an extra Co atom in amorphous Al2O3, charge +2, Fermi level at mid-gap, mean over cells' lowest sites by r2SCAN+rVV10 on r2SCAN geometries (remark: not checked against measurements; a learned potential made the glass) -> formation energy in the Co-rich limit (bulk Co reference) 1.12 eV, solution energy relative to an isolated Co atom -3.78 eV
amorphous SiO2 of ordinary density, built by bond switching, one N2 molecule, at one cell's lowest site, centred 2.82 Å from the nearest atom of the undisturbed glass, closest contact N to O 2.89 Å by PBE0-D3(BJ) on r2SCAN+rVV10 geometries (remark: not checked against measurements; the glass is a bond-switching model) -> ΔE_sol (free gas → dissolved state, negative if exothermic) -0.23 eV
TiAl₃ [I4/mmm], Mg substitutional on Ti (Mg_Ti) by optB86b-vdW on r2SCAN geometries (remark: not checked against measurements) -> Mg impurity formation energy, referenced to bulk Mg and bulk Ti 2.01 eV
added Ru atom in a-HfAl₂O₅, q = +1 e, Fermi level in mid-gap, arithmetic mean over the global-minimum sites of the cells by HSE06 on r2SCAN geometries (remark: not checked against measurements; a learned potential made the glass; the glass settled further in some cells) -> solution energy relative to an isolated Ru atom -2.64 eV
AlN (amorphous), one Ar atom, lowest-energy site in one cell, centered 1.45 Å from the nearest atom of the pristine glass, shortest contact Ar–Al 2.47 Å by rev-vdW-DF2 on r2SCAN+rVV10 geometries (remark: not checked against measurements; a learned potential made the glass; bonds of the glass change; counted from a lower form of the glass) -> ΔE_sol (free gas → dissolved state, negative if exothermic) 2.76 eV
TiSi₂ [Fddd], Cl interstitial (Clᵢ), most stable configuration, Cl on the site of a displaced Si atom, 5 Ti and 10 Si neighboring Cl, host Si left off lattice positions, Cl from HCl with H₂ evolution by r2SCAN+rVV10 on rescaled r2SCAN geometries (remark: not checked against measurements) -> solution energy E_sol excluding zero-point energy 4.23 eV, ZPE-corrected solution energy (ZPE from r2SCAN) 4.23 eV
added Sc atom in a-Si₃N₄, q = +2 e, Fermi level in mid-gap, arithmetic mean over the global-minimum sites of the cells by r2SCAN (remark: not checked against measurements; a learned potential made the glass; the guest binds to a flaw of the glass in some cells; an electronic state is unsure; the glass settled further in some cells) -> formation energy in the Sc-rich limit (bulk Sc reference) -0.90 eV, solution energy relative to an isolated Sc atom -4.91 eV
excess Rh atom dissolved in methylated organosilicate (SiCOH), one –CH3 per Si, q = -1 e, Fermi level in mid-gap, arithmetic mean over the global-minimum sites of the cells by HSE06 on r2SCAN geometries (remark: not checked against measurements; the glass is a bond-switching model) -> solution energy relative to an isolated Rh atom 0.08 eV